DFT results

## La2Co2NiPt [Pmma], 1 + 1 superlattice
DFT-r2SCAN results
net spin moment: 0.35 μB/atom